DFT results

1. Mg₂BeHg₃Se₃Te₃ (space group Cm): HSE06 hybrid DFT enthalpy of formation -0.62 eV/atom
2. Ir₅InAl₄ (space group P4/mmm): PET-MAD-S 1.6 (machine-learned potential) enthalpy of formation -0.86 eV/atom
3. CdHfN₂ (space group P3m1): SCAN+rVV10 enthalpy of formation -1.04 eV/atom
4. LaCN2F (space group Cmcm): vdW-DF-C09 enthalpy of formation -1.87 eV/atom
5. Ga₃BP₄ (space group P4̄m2): DFT-LDA enthalpy of formation -0.26 eV/atom
6. CsLiCdS₂ (space group P3m1): DFT (PBEsol) enthalpy of formation -1.04 eV/atom
7. HfZrRu2Bi2 (space group P-4m2): SCAN+rVV10 enthalpy of formation -0.39 eV/atom
8. Sc₂O (space group P3̄m1): HSE06 hybrid DFT enthalpy of formation -1.99 eV/atom